1. BaCoO2 in Cmme, -0.75% biaxial strain in the (010) plane: PBEsol longest Ba bond length in the first coordination shell 3.249 Å, strain perpendicular to the (010) plane 0.502 %
2. BaCu2O3 in Cmmm, +1% equibiaxial strain in (001): r2SCAN longest Ba bond length in the first coordination shell 2.814 Å, strain perpendicular to the (001) plane -0.855 %
3. orthorhombic BaSi2 in Pnma, at 4 GPa: r2SCAN longest Ba bond length in the first coordination shell 3.634 Å, relative volume change -9.199 %
4. BaCaPb in Pnma, pressurized to 4 GPa: r2SCAN longest Ba bond length in the first coordination shell 4.465 Å, relative volume change -10.75 %
5. BaCu3O4 in Cmmm: r2SCAN longest Ba bond length in the first coordination shell 2.807 Å
6. BaSiO3 in P2_12_12_1, +2.4% equibiaxial strain in (001): r2SCAN longest Ba bond length in the first coordination shell 3.081 Å, strain perpendicular to the (001) plane -1.931 %